(310) SrCu4Sn2 surface (space group I4/mcm, tetragonal) by r2SCAN meta-GGA (remark: on (310), C next to Sr, H to Cu) -> r²SCAN co-adsorption energy of adjacent CH4 fragments 0.09 eV
Li4P2O7 (space group P-1) by HSE06 hybrid DFT -> formation enthalpy -2.47 eV/atom